DFT results

| Crystal | Space group | System | Theory | Result | experiment |
|---|---|---|---|---|---|
| ZnCN2 (zinc cyanamide) | No. 166 | uniaxial [1-100] strain of -2% | r²SCAN+rVV10 | mean lateral strain ε_lat 0.528 % | - |
| Ga5Te6 | No. 12 | - | HSE12s | cell volume per atom 26.1 Å³/atom | - |
| MgSb4O8 | No. 2 | using the MgBi4O8 cell parameters | HSE06 | calculated min. direct gap 2.851 eV; optical transition energy (median) 6.749 eV | - |
| Mg3Cd4S6Se | No. 160 | - | r2SCAN | directional harmonic mean hole mass ⟨1/m_h*⟩⁻¹ 0.575 mₑ | - |
| NiZrGe | No. 62 | uniaxial [100] strain of +3% | r2SCAN | maximum distance from Ni to its first-shell neighbors 3.181 Å; mean lateral strain ε_lat -0.737 % | - |
| Al4CuAg2 | No. 160 | biaxially strained by -3% in the (0001) plane | r2SCAN | perpendicular strain ε_⊥ along the (0001) normal 2.555 % | - |
| LaMg6Ca | No. 187 | - | BEEF-vdW | N(E) within ~0.2 eV of E_F 0.884 states/eV per atom; single-crystal elastic constant C11 30.28 GPa; single-crystal elastic constant C12 45.24 GPa; single-crystal elastic constant C13 17.91 GPa; single-crystal elastic constant C33 67.82 GPa; single-crystal elastic constant C44 12.40 GPa | - |
| AlGa3In2As6 | No. 21 | biaxially strained by +1.5% in the (001) plane | TM | E_strained − E_unstrained 3.146 meV per atom; direction-averaged in-plane stress σ_ip (positive for tension) 1.307 GPa | - |
| Y6FeBi2 | P-62m | - | PBEsol | N(E) within ~0.2 eV of E_F 1.021 states/eV per atom; spin polarization ratio near the Fermi energy 13.53 %; largest local spin magnetic moment μ_spin 1.278 μB; MAE (positive for easy axis) -0.006 meV per atom; volumetric magnetocrystalline anisotropy K_mc (positive for easy axis, negative for easy plane) -0.036 MJ/m³; local orbital moment on the most magnetic species 0.049 μB | - |
| Ca3Zn2As4 | C2/m | - | r2SCAN | Debye characteristic temperature from elastic data 325.6 K | - |
| Xe (xenon) | No. 225 | at p = 4 GPa | HSE06+D3 | length of lattice vector a 5.561 Å; density 5.071 g/cm^3; mean NN distance 3.932 Å; minimum distance from Xe to its nearest neighbors 3.932 Å; maximum distance from Xe to its first-shell neighbors 3.932 Å; ΔV/V -40.59 % | Xe (fcc, Fm-3m) at ambient pressure: a = 6.24 Å (88 K), density 3.78 g/cm³ (4 K) |
| Li3RhLa4 | No. 25 | - | PBEsol | lowest zone-center optical phonon frequency (negative if imaginary) 23.02 1/cm | - |